PBEsol gives Ba₄Cl₅F₃ (P-43m, #215) (remark: doubtful: the cell and its end members may not have kept one structure) an energy of mixing from BaF2 and BaCl2 in the Fm-3m structure of 149.2 meV/atom.